Calculated properties

1. AgIn3As2S2 (P-4m2): DD-r2SCANH with spin-orbit coupling bandgap difference (lowest direct − fundamental, DD-r2SCANH) 0.00 eV
2. magnesium aluminium oxide spinel (Fd-3m), (1 0 0)-oriented surface: r2SCAN+rVV10 (remark: may be polar) γ_surf 2.65 J/m^2 [experiment: MgAl2O4 (spinel, Fd-3m): mean surface energy = 1.8 J/m² (surface enthalpy, average over faces, derived indirectly, oxide melt solution calorimetry)]
3. GdTiTaO6 (gadolinium titanium tantalate) (P312), temperature: 300: HSE06 4-phonon scattering normalised by total scattering for heat-transporting modes at room temperature (phonon Boltzmann equation, HSE06 hybrid DFT) 15.6 %, phonon mean-free-path at a normalised accumulated thermal conductivity of 0.5 at room temperature (Peierls–Boltzmann equation, HSE06) 8.1 nm
4. CaMn(CO3)2 (R-3), (10-14) surface: r2SCAN+U VBM depth below vacuum 5.73 eV